Computed values

We ran r2SCAN on the (001) surface of YbTaO4 in P2/c (ending in half a plane of O over O, YbTa, O and 2 O) and found that its surface energy is 1.3 J/m2.
We ran DD-RSH-CAM on a H interstitial (Hᵢ) in Mg₂ZnS₃ in Cc, monoclinic and found that its transition level above valence band (+1/-1) is 3.01 eV and its transition level below conduction band (+1/-1) is 2.04 eV.